{"formula": "reaction Rh(acac)(cod)* + O* → Rh(cyclo[CH2CH2CHCHCH2CHCHCH])(acac)* + OH* on Rh(111)", "case": "acac: acetylacetonate, cod: 1,5-cyclooctadiene", "xc": "optB88-vdW//rev-vdW-DF2", "remark": "the same calculation in rev-vdW-DF2 missed its lab check", "activation barrier with respect to the separately adsorbed reactants [eV]": 1.83}
{"formula": "formation of 2 OH* from H2O* and O* on the Mo(111) facet", "xc": "r²SCAN+rVV10//rev-vdW-DF2", "remark": "the same calculation in rev-vdW-DF2 missed its lab check; a lower minimum lies just before the saddle; the top lies below the separated reactants or products", "activation barrier with respect to the separately adsorbed reactants [eV]": -0.24}
{"formula": "RuCl2(CO)3 + B → RuCl(CO)3 + BCl reaction with all species adsorbed on Ru(0001)", "xc": "rev-vdW-DF2", "remark": "this method missed its lab check", "activation barrier with respect to the separately adsorbed reactants [eV]": 0.67}
{"formula": "IrCl(CO)3 + Al → Ir(CO)3 + AlCl reaction with all species adsorbed on Ir(111)", "xc": "optB88-vdW//rev-vdW-DF2", "remark": "the same calculation in rev-vdW-DF2 missed its lab check", "activation barrier with respect to the separately adsorbed reactants [eV]": 0.10}
{"formula": "the reaction Al(CH3CH(CH2)CH3)3I* + TiI3* → Al(CH3CH(CH2)CH3)2I* + Ti(CH3CH(CH2)CH3)I3* on Al-terminated γ-TiAl(110)", "xc": "RPBE//rev-vdW-DF2", "remark": "may include the slab's own magnetism", "activation barrier with respect to the separately adsorbed reactants [eV]": 1.76}
{"formula": "reaction Mo(N(CH3)2)* + H* → Mo* + HN(CH3)2* on Si-terminated Mo5Si3(110)", "xc": "RPBE//rev-vdW-DF2", "remark": "only an estimate, as no saddle converged", "activation barrier with respect to the separately adsorbed reactants [eV]": 1.50}
{"formula": "the reaction Cu(Me-amd)* + H* → Cu* + HMe-amd* on Al-terminated θ-CuAl2(001)", "case": "HMe-amd: N,N'-dimethylacetamidine, Me-amd: N,N'-dimethylacetamidinate", "xc": "RPBE//rev-vdW-DF2", "remark": "the surface itself rearranges; only an estimate, as no saddle converged", "activation barrier with respect to the separately adsorbed reactants [eV]": 1.34}
{"formula": "dechlorination step TiCpCl3* + AlH2* → TiCpCl2* + AlH2Cl* on the Al termination of Al3Ti(110)", "xc": "RPBE//rev-vdW-DF2", "remark": "only an estimate, as no saddle converged", "activation barrier with respect to the separately adsorbed reactants [eV]": 0.69}
{"formula": "Rh(PF3)2* + AlH3Cl* → RhH(PF3)2* + AlH2Cl* on RhAl(110) (Al/Rh termination)", "xc": "rev-vdW-DF2", "remark": "this method missed its lab check; only an estimate, as no saddle converged", "activation barrier with respect to the separately adsorbed reactants [eV]": 1.80}
{"formula": "surface reaction TiNCl2(ads) + H(ads) → TiNCl(ads) + HCl(ads) on N/Ti-terminated TiN(100)", "xc": "rev-vdW-DF2", "remark": "this method missed its lab check; freeing the products takes more than this barrier; only an estimate, as no saddle converged; a reactant or product has no intact minimum", "activation barrier with respect to the separately adsorbed reactants [eV]": 2.39}
{"formula": "NH3* + F* → NH2* + HF* on the Si-terminated C49-TiSi2(021) surface (lattice parameters a < c < b)", "xc": "rev-vdW-DF2", "remark": "this method missed its lab check", "activation barrier with respect to the separately adsorbed reactants [eV]": 0.93}
{"formula": "the reaction WOCl4* + SiI3* → WOCl3* + SiClI3* on Si-terminated tetragonal WSi2(112)", "xc": "rev-vdW-DF2", "remark": "this method missed its lab check; close to its periodic image, so may depend on the cell's size; the barrier may be far too high, as the path may not begin at the reactant's lowest pose; only an estimate, as no saddle converged; further bonds break past the saddle", "activation barrier with respect to the separately adsorbed reactants [eV]": 1.06}
{"formula": "elementary step TaCl* + H* → Ta* + HCl* on TaSi2(10-12) with Si termination", "xc": "rev-vdW-DF2", "remark": "this method missed its lab check", "activation barrier with respect to the separately adsorbed reactants [eV]": 3.01}
{"formula": "CoHCl + H → CoCl + H2 reaction with all species adsorbed on Co(0001)", "xc": "RPBE//rev-vdW-DF2", "remark": "only an estimate, as no saddle converged", "activation barrier with respect to the separately adsorbed reactants [eV]": 0.60}
{"formula": "surface step SiI* + H* → HI* + Si* over Si-terminated MoSi2(112) (tetragonal phase)", "xc": "optB88-vdW//rev-vdW-DF2", "remark": "the same calculation in rev-vdW-DF2 missed its lab check; the surface itself rearranges; only an estimate, as no saddle converged", "activation barrier with respect to the separately adsorbed reactants [eV]": 1.30}
{"formula": "ε-TaN(10-11) surface reaction Ta(NH)F3(ad) + H(ad) → Ta(NH)F2(ad) + HF(ad) (N termination)", "xc": "RPBE//rev-vdW-DF2", "remark": "only an estimate, as no saddle converged; a reactant or product has no intact minimum", "activation barrier with respect to the separately adsorbed reactants [eV]": 2.99}
{"formula": "NbF5* + SiCl3* → NbF4* + SiCl3F* on NbSi2(10-12) (Si termination)", "xc": "RPBE//rev-vdW-DF2", "remark": "further bonds break past the saddle", "activation barrier with respect to the separately adsorbed reactants [eV]": 0.23}
{"formula": "surface reaction NH3(ads) + I(ads) → NH2(ads) + HI(ads) on Al/Ni-terminated NiAl(110)", "xc": "RPBE//rev-vdW-DF2", "activation barrier with respect to the separately adsorbed reactants [eV]": 2.02}
{"formula": "CH2C + O → CHC + OH reaction with all species adsorbed on Pt(111)", "xc": "rev-vdW-DF2", "remark": "this method missed its lab check", "activation barrier with respect to the separately adsorbed reactants [eV]": 1.47}
{"formula": "reaction Cu(dmap)* + H* → Cu* + Hdmap* on Cu(111)", "case": "Hdmap: 1-dimethylamino-2-propanol, dmap: 1-dimethylamino-2-propoxide", "xc": "RPBE//rev-vdW-DF2", "remark": "the saddle is only one stage's, and another may be higher; DFT didn't follow the whole path", "activation barrier with respect to the separately adsorbed reactants [eV]": 0.57}
{"formula": "the reaction ScCp2Cl* + Al* → ScCp2* + AlCl* on Al/Sc-terminated Al3Sc(111)", "xc": "rev-vdW-DF2", "remark": "this method missed its lab check", "activation barrier with respect to the separately adsorbed reactants [eV]": 0.42}
{"formula": "reaction between surface-bound Zn(C2H5) and H that leaves Zn and C2H6 adsorbed on the (110) plane of tungsten", "xc": "r²SCAN+rVV10//rev-vdW-DF2", "remark": "the same calculation in rev-vdW-DF2 missed its lab check; a lower path, on which other bonds change too, may exist", "activation barrier with respect to the separately adsorbed reactants [eV]": 1.57}